Task: estimate the HSE06+D3 result for a 2D form of AuHS (Aem2) (1L nanosheet).
Answer: conduction band minimum below the vacuum level 2.44 eV

Task: estimate the r2SCAN result for the point defect Al$_{\mathrm{Ge}}$ (5-fold site) in LaCuNiGe$_{2}$ (Cmme) (sublattice concentration 1/12).
Answer: cell length a 5.972 Å, lattice parameter b 5.990 Å, c-axis length 9.834 Å, average of the 5 shortest interatomic distances from the doping site 2.502 Å and relative change in mean atomic volume 0.395 %

Task: estimate the r2SCAN-L result for the point defect Fe$_{\mathrm{Co}}$ in MgLa$_{2}$CoC (P4/mmm) (sublattice concentration 1/6) (remark: doubtful: it includes the strain energy of another functional's geometry).
Answer: substitutional energy 0.26 eV

Q: What does SevenNet-0+D3(BJ) (machine-learned potential) give for ZrHf$_{2}$Se$_{3}$S$_{3}$ (Cm)?
A: The arithmetic mean of the Voigt and Reuss shear moduli is 19.40 GPa, the Hill-averaged Young's modulus is 48.96 GPa, the highest Gamma-point phonon wavenumber of the calculated cell is 309.1 cm⁻¹, the alloy formation enthalpy from the P-31m parent compounds ZrHf$_{2}$Se$_{6}$ and ZrHf$_{2}$S$_{6}$ is -0.274 meV/atom and the Voigt-Reuss-Hill Poisson ratio ν$_{VRH}$ is 0.262.